## CrAuSeS (space group R3m, No. 160)
r2SCAN+rVV10 results
total magnetic moment per atom: 0.00 Bohr magnetons per atom

## chalcopyrite CdSiAs2 (space group I-42d, No. 122)
r2SCAN+rVV10 results
total magnetic moment per atom: 0.00 Bohr magnetons per atom

## NaLi3Zn2I8 (sodium lithium zinc iodide) (space group R-3m, No. 166)
r2SCAN+rVV10 results
total magnetic moment per atom: 0.00 Bohr magnetons per atom

## half-Heusler IrZrSb
r2SCAN+rVV10 results
total magnetic moment per atom: 0.00 Bohr magnetons per atom

## Rb2NiCl6 (rubidium nickel chloride) (space group I4/mmm, No. 139)
r2SCAN+rVV10 results
total magnetic moment per atom: 0.22 Bohr magnetons per atom

## CuZn2AlS4 (space group I-42m)
HSE06 results
total magnetic moment per atom: 0.00 Bohr magnetons per atom

## AgMgF3 (silver magnesium fluoride) (space group R-3c, No. 167)
r2SCAN results
total magnetic moment per atom: 0.00 Bohr magnetons per atom

## Sr2NH (space group R-3m, No. 166)
r2SCAN+rVV10 results
total magnetic moment per atom: 0.00 Bohr magnetons per atom

## LiBa4Ta3O12 (lithium barium tantalum oxide) (space group R3m, No. 160)
PBEsol results
total magnetic moment per atom: 0.00 Bohr magnetons per atom

## Cu2DyS2I (space group P-3m1, No. 164)
r2SCAN results
remark: 4f moments left out
total magnetic moment per atom: 0.00 Bohr magnetons per atom

## Pt2ZnGe3 (platinum zinc germanide) (space group Pn-3m, No. 224)
PBEsol results
total magnetic moment per atom: 0.00 Bohr magnetons per atom

## Ba-Ag-Bi compound BaAgBi (space group P63/mmc, No. 194)
r2SCAN results
total magnetic moment per atom: 0.00 Bohr magnetons per atom

## rammelsbergite (NiAs2)
PBEsol results
total magnetic moment per atom: 0.00 Bohr magnetons per atom

## ScHgAsI2 (space group R3m, No. 160)
r2SCAN+rVV10 results
total magnetic moment per atom: 0.00 Bohr magnetons per atom

## Dy4B7N7Cl12 (space group P3, No. 143)
r2SCAN+rVV10 results
remark: 4f moments left out
total magnetic moment per atom: 0.00 Bohr magnetons per atom

## Ho-Ag-Ga compound HoAg2Ga (space group Fm-3m, No. 225)
r2SCAN results
remark: 4f moments left out
total magnetic moment per atom: 0.00 Bohr magnetons per atom